[HSE06] Hf₂ZrN [Immm]: lowest optical phonon at the zone centre (negative if imaginary) = 120.9 cm⁻¹
[HSE06] In₂GaBi₃ [I4̄m2]: density of states within about 0.2 eV of the Fermi level = 0.036 states/eV per atom
[r2SCAN] LaRu2SiAs [I4mm], at 6 GPa (remark: without LO-TO splitting): top optical phonon = 389 cm⁻¹
[PBEsol] TaNi [Cmcm]: bulk modulus = 232 GPa